Simulation summary

IrLaGe2 in Cmcm, #63
functional: DFT (r2SCAN)
net magnetization: 0.00 Bohr magnetons per atom

HgTl2I4 in I-42m, #121
functional: DFT (r2SCAN)
net magnetization: 0.00 Bohr magnetons per atom

RhMgSeCl3 in P21/m, #11
functional: r2SCAN+rVV10
net magnetization: 0.00 Bohr magnetons per atom

pilsenite (Bi4Te3) in R-3m
functional: vdW-DF-cx
net magnetization: 0.00 Bohr magnetons per atom

K3Ta3O12B2 in P-62m, #189
functional: DFT (r2SCAN)
net magnetization: 0.00 Bohr magnetons per atom

Sn2Lu3Ge3 in Cmcm, #63
functional: r2SCAN+rVV10
net magnetization: 0.00 Bohr magnetons per atom

Au5HgKS4 in P2/m, #10
functional: DFT (r2SCAN)
net magnetization: 0.00 Bohr magnetons per atom

SnSrN2 in I-42d, #122
functional: DFT (r2SCAN)
net magnetization: 0.00 Bohr magnetons per atom

FeNi2LiO4 in I4/mmm, #139
functional: hybrid DFT (HSE06)
net magnetization: 0.00 Bohr magnetons per atom

DyCuOTe in P4/nmm
functional: DFT (r2SCAN)
remark: 4f moments left out
net magnetization: 0.00 Bohr magnetons per atom

ThBeO3 in Pm-3m, #221
functional: hybrid DFT (HSE06)
net magnetization: 0.00 Bohr magnetons per atom

Rh2Mg4H11 in P4mm, #99
functional: DFT (r2SCAN)
net magnetization: 0.00 Bohr magnetons per atom

IrSnAs in P21/c
functional: hybrid DFT (HSE06)
net magnetization: 0.00 Bohr magnetons per atom

GeCl2 in C2/c, #15
functional: rev-vdW-DF2
net magnetization: 0.00 Bohr magnetons per atom

InMgEr in P-62m, #189
functional: DFT (r2SCAN)
remark: 4f moments left out
net magnetization: 0.00 Bohr magnetons per atom

PbSrSb2 in P4/mmm, #123
functional: DFT (PBEsol)
net magnetization: 0.00 Bohr magnetons per atom

Mg17Ca2 in R-3m, #166
functional: DFT (PBEsol)
net magnetization: 0.00 Bohr magnetons per atom

LaSbS in I4/mmm, #139
functional: DFT (r2SCAN)
net magnetization: 0.00 Bohr magnetons per atom

CdCu2SiSe4 in I-4, #82
functional: DFT (r2SCAN)
net magnetization: 0.00 Bohr magnetons per atom

Ti3Y2O9 in P21/m, #11
functional: DFT (r2SCAN)
net magnetization: 0.00 Bohr magnetons per atom

Mo4Zn3Li2N8 in R-3m, #166
functional: DFT (PBEsol)
net magnetization: 0.00 Bohr magnetons per atom

Re2Ga3Ge in P4mm
functional: DFT (PBE)
net magnetization: 0.00 Bohr magnetons per atom

Th2Be2I in P63/mmc
functional: DFT (r2SCAN)
remark: the magnetic order is undecided
net magnetization: 0.19 Bohr magnetons per atom

Ba2NiZrO6 in Fm-3m
functional: DFT (r2SCAN)
net magnetization: 0.00 Bohr magnetons per atom